Calculated properties

the reaction Co(CO)3(NO)* → Co(CO)3* + NO* on Si-terminated CoSi2(111) precovered with 2.7 N(CH3)2 per nm², 1.12 nm² cell by rev-vdW-DF2 (remark: this method missed its lab check on clean surfaces' barriers; DFT didn't follow the whole path) -> Ea from the adsorbed reactant 0.27 eV
fluorinated rutile SnO2(110) (9.3 F/nm²), top Sn atom (originally bonded to 5 O and 1 F) carrying 1 Br (the surface has 1 F fewer), 1.29 nm² surface cell by r²SCAN+rVV10 (remark: sensitive to the slab's thickness) -> q_Bader(Sn) 2.42 e, outward displacement of the Sn atom 0.07 Å, shortest Sn–surface bond length 2.10 Å, residual coordination number of the Sn atom to the surface 5
amorphous In-Ga-Zn-O (In:Ga:Zn = 5:1:6), Zn atom (bonded to 3 O; to 4 O without the defect; 3.12 Å from the defect) at interstitial H (charge -1; as a hydroxyl; nearest metals Zn at 2.5 Å, Zn at 2.6 Å, Ga at 2.7 Å, In at 2.7 Å and In at 2.8 Å) by r2SCAN (remark: not checked against measurements; a learned potential made the glass; it may ionize in a larger cell; metals trap two of the electrons, and in HSE06 such forms are almost never as stable as charge +1; includes a lasting rearrangement of the glass; without the cell's charged background, about 0.2 eV higher per unit of positive charge; with the core hole its sign may differ) -> ΔEB(Zn 1s, initial state) with respect to the pristine-film Zn average 0.91 eV, initial-state contribution to the Zn 1s binding energy shift, referenced to the same atom with no defect present 0.70 eV
a bilayer of BiTeCl (Cl-Bi-Te from the bottom) on BiTeCl (Te-Bi-Cl from the bottom) sliding from AbC AcB to AbC BaC stacking, sites lettered from the bottom, anions in capitals by LDA (remark: not checked against measurements) -> energy per unit length of a shear soliton (FK model) 0.574 eV/nm, γDW (tensile, Frenkel-Kontorova) 0.943 eV/nm, tensile domain wall width (Frenkel-Kontorova model) 4.28 nm